r2SCAN with HSE06 band edges predicts that O at the N position (ON) in beta-Ca3Al2N4 (at (0.16, 0.07, 0.58), Wyckoff 8f, defect E_form minimized over allowed chemical potentials) has a formation energy with Fermi level at valence band top (charge +1) of -1.30 eV, a formation energy with Fermi level at valence band top (charge 0) of 2.39 eV and a formation energy with Fermi level at valence band top (charge -1) of 6.88 eV.